{"compound": "Y2AlN3", "space_group": "P-3m1", "method": "PBE", "bulk modulus B [GPa]": 174}
{"compound": "21R-silicon carbide", "method": "SevenNet-l3i5 (machine-learned potential)", "bulk modulus B [GPa]": 205, "experimental value": "SiC (phase not stated): bulk modulus = 220 GPa (approximate)"}